Simulation summary

Crystal & Space group & Case & Method & Remark & Result & expt. \\
\hline
Pt$_{10}$RhIr & C2/m, no. 12 & - & r2SCAN-L & - & mean atomic volume 15.5 Å3/atom & - \\
SbS & P$\bar{3}$m1, no. 164 & under +1.5% shear between [11$\bar{2}$0] and [0001] & r2SCAN+D3(BJ) & - & elastic strain energy 0.294 meV/atom; shearing stress (τ) 0.277 GPa & - \\
Mg3Mn2HgS6 & P3m1 & - & PBEsol & not the ground state & lowest zone-centre optic mode frequency (negative when imaginary) 24.36 1/cm & - \\
BiInO3 & Pna21 & +0.5% biaxial strain in the (010) plane & PET-OMat-S (machine-learned potential) & without LO-TO splitting & maximum zone-center phonon frequency (no LO-TO splitting) 546 1/cm & - \\
SnCrMn$_2$ & F$\bar{4}$3m, no. 216 & - & r2SCAN & - & net magnetic moment μ 2.86 μ_B/atom & - \\
Be3CdZn2S6 & P3m1 & - & PBEsol & - & elastic-constant Debye temperature T$_D$ 410.3 K & - \\
AlSe & R3m, no. 160 & - & HSE06+D3(BJ) & - & theoretical electronic band gap 1.88 eV & - \\
Mg$_2$SrSb$_2$O$_8$ & R$\bar{3}$, no. 148 & - & r2SCAN & - & formation enthalpy -2.13 eV per atom & - \\
CaYS2 & P63/mmc & - & HSE06 & - & theoretical electronic band gap 0.00 eV & - \\
YTaN2 & P63/mmc & - & r2SCAN+SOC & - & mean atomic volume 12.0 Å3/atom & - \\
Sn4S5 & I4/m & - & LDA & - & formation enthalpy -0.52 eV per atom & - \\
AlGa$_2$P$_2$As & P$\bar{3}$m1, no. 164 & P = 6 GPa & HSE06 & - & mean atomic volume 16.3 Å3/atom & - \\
RhAgCs$_2$Cl$_6$ & P$\bar{3}$m1, no. 164 & - & AM05 & - & theoretical direct band gap 1.375 eV & - \\
Al$_3$Nb & P4/mmm, no. 123 & - & PET-OMat-S (machine-learned potential) & - & formation enthalpy -0.14 eV per atom & Al3Nb (I4/mmm): formation enthalpy -28.4 kcal/mol (298 K) \\
TaRuCoMg & F-43m & - & PBEsol & without LO-TO splitting & maximum zone-center phonon frequency (no LO-TO splitting) 342 1/cm & - \\
AuSr$_2$ & Pnnm, no. 58 & - & HISS & - & mean atomic volume 43.0 Å3/atom & - \\